Calculated properties

AlN (space group P63mc), cleavage through a sheet of Sc on Al sites in the (10-10) plane, wurtzite structure, 1.62 Sc per nm² or 1 per 4 primitive cells of the plane, neutral cell, cut between atomic planes 1.79 Å apart, with Al and N outermost on both sides; PBEsol on rescaled r²SCAN geometries (remark: not checked against measurements; may depend on the slab's thickness); change in the relaxed work of separation per Sc atom (its segregation energy from the crystal to the new surface, negative if it embrittles): -1.10 eV; relative change in the relaxed work of separation (from the pure crystal's): -6.0 %; relaxed work of separation (both faces together): 4.41 J/m²